{"compound": "loss of one Cl atom from adsorbed SiClCH2CHCH2 to the surface, forming SiCH2CHCH2* and Cl*, on Si-terminated NiSi2(111)", "method": "RPBE//rev-vdW-DF2", "remark": "not checked against measurements", "reaction energy (each species adsorbed separately) [eV]": -0.07}
{"compound": "the reaction NH3* → NH2* + H* on Ru(0001) precovered with 9.8 CH per nm²", "system": "1.02 nm² cell", "method": "r2SCAN+rVV10//rev-vdW-DF2", "remark": "not checked against measurements", "reaction energy (each species adsorbed separately) [eV]": -0.12}
{"compound": "methylated amorphous SiO2 (a model of SiOCH), with 2.8 Si-CH3 and 1.4 OH per nm²", "system": "reaction O-H* + Ru(cymene)(chd) → O-Ru(cymene)(chd·H)* (Ru(cymene)(chd) = (1,3-cyclohexadiene)(p-cymene)ruthenium) at a full inhibitor layer of bis(dimethylamino)dimethylsilane (bound by SiMe2(NMe2)2 + H* → SiC4H12N* + C2H7N; 0.7 per nm²), 1.45 nm² cell", "method": "r2SCAN+rVV10", "remark": "not checked against measurements; one patch of a glass that a learned potential made; the slab may have a lower form", "reaction energy (from the separated reactants to the adsorbed products) [eV]": -0.44}
{"compound": "the reaction CH3I* → CH3* + I* on Al/Sc-terminated Al3Sc(111)", "method": "optB88-vdW//rev-vdW-DF2", "remark": "not checked against measurements", "reaction energy (each species adsorbed separately) [eV]": -1.53}
{"compound": "clean Cu(111)", "system": "reaction TaCl5 → TaCl4* + Cl* at a full inhibitor layer of aniline (bound by aniline → C6H6N* + ½ H2; 5.4 per nm²), less one molecule per cell,, 1.48 nm² cell", "method": "r2SCAN+rVV10", "remark": "not checked against measurements", "reaction energy (from the separated reactants to the adsorbed products) [eV]": 1.22}
{"compound": "bare W(110)", "system": "reaction MoO2Cl2 → MoO2Cl* + Cl* at a full inhibitor layer of acetic acid (bound by AcOH → C2H3O2* + ½ H2; 7.4 per nm²), 1.48 nm² cell", "method": "r2SCAN+rVV10", "remark": "not checked against measurements; the inhibitors move aside, over an unknown barrier", "reaction energy (from the separated reactants to the adsorbed products) [eV]": 0.35}
{"compound": "unpassivated a-HfO2 slab without adsorbates", "system": "reaction [C4H9S]* + MoO2Cl2 → Cl* + [C4H9S]MoO2Cl at a full inhibitor layer of butanethiol (bound by BuSH → C4H9S* + H*; 0.8 per nm²), 1.19 nm² cell", "method": "r2SCAN+rVV10", "remark": "not checked against measurements; in the adsorbed product the ligand only bridges to the surface; one patch of a glass that a learned potential made", "reaction energy (from the separated reactants to the adsorbed products) [eV]": -1.88}
{"compound": "surface reaction CH3_ads → CH2_ads + H_ads on single-crystal Rh(111)", "method": "rev-vdW-DF2", "remark": "not checked against measurements", "reaction energy (each species adsorbed separately) [eV]": -0.18}
{"compound": "reaction Ti(N(CH3)2)4* → Ti(N(CH3)2)3* + N(CH3)2* on Si-terminated C54-TiSi2(111)", "method": "rev-vdW-DF2", "remark": "this method puts whole depositions too far uphill", "reaction energy (each species adsorbed separately) [eV]": -0.41}
{"compound": "NH2/NH-terminated amorphous Si3N4 (4.3 NH2/nm², 4.3 NH/nm²)", "system": "reaction PH2(tBu) → C4H10P* + H* (by P-H scission, with the H going to the surface's N, opening one of the surface's Si-N bonds; PH2(tBu) = (tert-butyl)phosphine), 1.16 nm² cell", "method": "HSE06-D3(BJ)//r2SCAN+rVV10", "remark": "not checked against measurements; its edge-sharing tetrahedra may be unusually reactive; one patch of a glass that a learned potential made; the slab has a lower form", "reaction energy (from the separated reactants to the adsorbed products) [eV]": 0.14}
{"compound": "2×1-reconstructed Si(001) with a single atomic layer of Ge at the surface, otherwise H-saturated", "system": "reaction Cl* + H* → HCl(g) (recombinative desorption; both atoms leave one Ge atom) with both atoms from the first of two neighbouring top atoms that aren't dimerised (GeH-Cl and GeH-H), 2.36 nm² cell", "method": "ωB97M-V//r2SCAN+rVV10", "remark": "not checked against measurements", "reaction energy (to the separated products) [eV]": 1.58, "reaction energy (to the adsorbed products, before desorption) [eV]": 1.42, "desorption energy of the gaseous product [eV]": 0.16}
{"compound": "reaction Ru(Cp)* + H* → Ru* + CpH* on Ru/Si-terminated CsCl-type RuSi(110)", "method": "RPBE//rev-vdW-DF2", "remark": "this method puts whole depositions too far uphill", "reaction energy (each species adsorbed separately) [eV]": 1.62}